Computed values

Task: estimate the LAK result for Mg4RhPdGe2 in P-6m2.
Answer: mean density of states in a window of roughly ±0.2 eV centred on E<sub>F</sub> 0.167 states/eV per atom

Q: What does HSE06 give for HfRu<sub>2</sub>Cu in P4/mmm?
A: The mean density of states in a window of roughly ±0.2 eV centred on E<sub>F</sub> is 0.623 states/eV per atom and the average Fermi velocity is 6.980 10⁵ m/s.

Q: What does r2SCAN give for B<sub>5</sub>NAs<sub>4</sub> in R3m?
A: The mean density of states in a window of roughly ±0.2 eV centred on E<sub>F</sub> is 0.023 states/eV per atom.

Q: What does r2SCAN give for Pb<sub>2</sub>SiGe<sub>2</sub> in Cm (+1% uniaxial strain along [100]) (remark: doubtful: the k-mesh, or the interpolation on it, may be too coarse)?
A: The mean density of states in a window of roughly ±0.2 eV centred on E<sub>F</sub> is 0.145 states/eV per atom.

Task: estimate the r2SCAN result for AlB2-type WB2 in P6/mmm.
Answer: mean density of states in a window of roughly ±0.2 eV centred on E<sub>F</sub> 0.440 states/eV per atom, average Fermi velocity 7.720 10⁵ m/s, arithmetic mean of the Voigt and Reuss shear moduli 163.2 GPa, Young's modulus (Voigt–Reuss–Hill average) 421.3 GPa, elastic stiffness constant C<sub>11</sub> 646.7 GPa and elastic stiffness constant C<sub>12</sub> 150.2 GPa

Q: What does BEEF-vdW give for NiAlAsSe in R3m?
A: The mean density of states in a window of roughly ±0.2 eV centred on E<sub>F</sub> is 0.831 states/eV per atom and the average Fermi velocity is 3.582 10⁵ m/s.

Task: estimate the N12 result for Ag<sub>2</sub>Li<sub>2</sub>MoO<sub>4</sub> in C2/m (on the lattice of Na2Li2MoO4).
Answer: mean density of states in a window of roughly ±0.2 eV centred on E<sub>F</sub> 0.238 states/eV per atom, spin polarization near E<sub>F</sub> 64.89 % and maximum local spin moment 0.607 Bohr magnetons

Q: What does MS0 give for Ni<sub>2</sub>AuSn in Ama2 (at 4 GPa)?
A: The mean density of states in a window of roughly ±0.2 eV centred on E<sub>F</sub> is 0.622 states/eV per atom.

Task: estimate the r2SCAN result for K2NiF4-type Sr<sub>2</sub>VO<sub>4</sub> (+1.5% biaxial strain in the (001) plane).
Answer: mean density of states in a window of roughly ±0.2 eV centred on E<sub>F</sub> 0.367 states/eV per atom, spin polarization near E<sub>F</sub> 99.27 %, maximum local spin moment 0.999 Bohr magnetons, energy relative to the unstrained structure 4.271 meV/atom and mean in-plane normal stress in the tension-positive convention 3.317 GPa

Task: estimate the r2SCAN result for Ca<sub>4</sub>Ag<sub>3</sub>Ge in R-3m (+0.8% uniaxial strain along [11-20]).
Answer: mean density of states in a window of roughly ±0.2 eV centred on E<sub>F</sub> 0.419 states/eV per atom, energy relative to the unstrained structure 0.239 meV/atom and stress along the uniaxial loading direction (positive for tension) 0.515 GPa

Task: estimate the PBEsol result for NiPtBi<sub>3</sub> in P2<sub>1</sub>/m (-0.75% uniaxial strain along [001]).
Answer: mean density of states in a window of roughly ±0.2 eV centred on E<sub>F</sub> 0.523 states/eV per atom, energy relative to the unstrained structure 0.269 meV/atom and stress along the uniaxial loading direction (positive for tension) -0.345 GPa

Q: What does rVV10 give for Ta<sub>2</sub>PdS<sub>6</sub> in C2/m (+2% biaxial strain in the (100) plane)?
A: The mean density of states in a window of roughly ±0.2 eV centred on E<sub>F</sub> is 0.086 states/eV per atom, the energy relative to the unstrained structure is 5.480 meV/atom and the mean in-plane normal stress in the tension-positive convention is 2.232 GPa.

Task: estimate the r2SCAN result for YFe<sub>3</sub>Ni<sub>2</sub> in P6/mmm.
Answer: mean density of states in a window of roughly ±0.2 eV centred on E<sub>F</sub> 0.646 states/eV per atom, spin polarization near E<sub>F</sub> -55.18 % and maximum local spin moment 2.868 Bohr magnetons

Q: What does rSCAN give for Co<sub>3</sub>Sn<sub>2</sub>Sb in P4/mmm (remark: doubtful)?
A: The mean density of states in a window of roughly ±0.2 eV centred on E<sub>F</sub> is 0.373 states/eV per atom.

Q: What does r2SCAN give for MnFe<sub>6</sub>Pd in Pmm2?
A: The mean density of states in a window of roughly ±0.2 eV centred on E<sub>F</sub> is 0.676 states/eV per atom, the spin polarization near E<sub>F</sub> is -60.35 % and the maximum local spin moment is 3.548 Bohr magnetons.

Task: estimate the rev-vdW-DF2 result for VSb<sub>2</sub>S<sub>6</sub> in R3.
Answer: mean density of states in a window of roughly ±0.2 eV centred on E<sub>F</sub> 0.388 states/eV per atom

Q: What does r2SCAN+rVV10 give for Ru3Ni3Ge2Si2 in Cm (+1% biaxial strain in the (010) plane)?
A: The mean density of states in a window of roughly ±0.2 eV centred on E<sub>F</sub> is 0.659 states/eV per atom, the energy relative to the unstrained structure is 1.828 meV/atom and the mean in-plane normal stress in the tension-positive convention is 2.179 GPa.

Task: estimate the WC result for RuRhAl<sub>4</sub> in Cmmm.
Answer: mean density of states in a window of roughly ±0.2 eV centred on E<sub>F</sub> 0.524 states/eV per atom

Q: What does PBEsol give for Cr<sub>3</sub>Ni in Pm-3n (+1% biaxial strain in the (001) plane)?
A: The mean density of states in a window of roughly ±0.2 eV centred on E<sub>F</sub> is 1.471 states/eV per atom, the energy relative to the unstrained structure is 3.652 meV/atom and the mean in-plane normal stress in the tension-positive convention is 5.412 GPa.

Q: What does r2SCAN give for RuNi<sub>2</sub>Cu<sub>2</sub> in Imm2?
A: The mean density of states in a window of roughly ±0.2 eV centred on E<sub>F</sub> is 1.091 states/eV per atom.

Q: What does SCAN give for LaCrRh<sub>6</sub> in P4/mmm?
A: The mean density of states in a window of roughly ±0.2 eV centred on E<sub>F</sub> is 0.890 states/eV per atom.

Task: estimate the PBEsol result for Ba<sub>2</sub>SrScO<sub>6</sub> in Fm-3m (at 6 GPa).
Answer: mean density of states in a window of roughly ±0.2 eV centred on E<sub>F</sub> 1.353 states/eV per atom

Task: estimate the r2SCAN result for Au6CdAs in Pmm2.
Answer: mean density of states in a window of roughly ±0.2 eV centred on E<sub>F</sub> 0.261 states/eV per atom

Q: What does WC give for CaLaRu<sub>4</sub>Ge<sub>4</sub> in P4/mmm?
A: The mean density of states in a window of roughly ±0.2 eV centred on E<sub>F</sub> is 0.512 states/eV per atom.